DFT-r2SCAN gives MgZr(BO3)2 (space group R-3) a lattice thermal conductivity along a at 300 K by the Boltzmann equation in r2SCAN of 9.93 W/(m K), a lattice thermal conductivity along b at 300 K by the Boltzmann equation in r2SCAN of 9.93 W/(m K), a lattice thermal conductivity along c at 300 K by the Boltzmann equation in r2SCAN of 7.77 W/(m K), a free path beyond which half of the heat is carried at 300 K by the Boltzmann equation in r2SCAN of 31.9 nm, a mean lattice thermal conductivity with one isotope of each element at 300 K by the Boltzmann equation in r2SCAN of 9.48 W/(m K) and a share of the heat-carrying phonons' scattering that is by four-phonon collisions at 300 K by the Boltzmann equation in r2SCAN of 4.0 %.